AlB2-type BaGa2 (P6/mmm) by DFT-HSE06 -> lowest optical phonon at the zone centre (negative if imaginary) 77.96 cm⁻¹
CoPt8 (I4/mmm) by DFT-PBEsol -> lowest optical phonon at the zone centre (negative if imaginary) 92.62 cm⁻¹
hcp Ag (P63/mmc), -1% biaxial strain in the (11-20) plane by GFN1-xTB (tight binding) -> lowest optical phonon at the zone centre (negative if imaginary) 66.50 cm⁻¹
Hf₂Se (P6₃/mmc, #194) by DFT-r2SCAN -> lowest optical phonon at the zone centre (negative if imaginary) 73.56 cm⁻¹
scheelite ZrGeO₄, (001) in-plane biaxial strain of +3% by DFT-r2SCAN -> lowest optical phonon at the zone centre (negative if imaginary) 171.2 cm⁻¹, mean electronic relative permittivity 4.634, long-wavelength refractive index (mean over directions) 2.153, birefringence (extraordinary less ordinary index) -0.068
MoAs₂ (C2/m, #12), (001) in-plane biaxial strain of +1.6% by PET-MAD-S 1.6 (machine-learned potential) -> lowest optical phonon at the zone centre (negative if imaginary) 137.6 cm⁻¹
SrMg₂In₂ (I4/mmm, #139) by DFT-r2SCAN -> lowest optical phonon at the zone centre (negative if imaginary) 57.64 cm⁻¹
rock salt InP, (110) in-plane biaxial strain of -1% by DFT-r2SCAN -> lowest optical phonon at the zone centre (negative if imaginary) 156.4 cm⁻¹
MgGeP₂ (P4̄m2, #115), -1% [100] uniaxial strain by DFT-r2SCAN -> lowest optical phonon at the zone centre (negative if imaginary) 106.3 cm⁻¹
CoPt₂Pd (P4/mmm, #123) by DFT-r2SCAN -> lowest optical phonon at the zone centre (negative if imaginary) 81.02 cm⁻¹
Cs₂P₂SO₅ (Imm2, #44), (001) in-plane biaxial strain of -1% by DFT-PBEsol -> lowest optical phonon at the zone centre (negative if imaginary) -45.57 cm⁻¹, mean electronic relative permittivity 2.469, long-wavelength refractive index (mean over directions) 1.571
AgInSe₂ (R3̄m, #166), +0.75% [11̄00] uniaxial strain by DFT-PBEsol -> lowest optical phonon at the zone centre (negative if imaginary) 46.93 cm⁻¹
WMo2S2Se4 (Cm), -1.2% uniaxial strain along [010] by r2SCAN+D3(BJ) -> lowest optical phonon at the zone centre (negative if imaginary) 96.39 cm⁻¹
Ir₂C (Pnnm, #58) by DFT-PBEsol -> lowest optical phonon at the zone centre (negative if imaginary) 82.35 cm⁻¹
CdZn₃S₂Te₂ (R3m, #160) by DFT-PBEsol -> lowest optical phonon at the zone centre (negative if imaginary) 25.73 cm⁻¹
BaSrSn4As4 (P2/m) by rVV10 -> lowest optical phonon at the zone centre (negative if imaginary) 54.31 cm⁻¹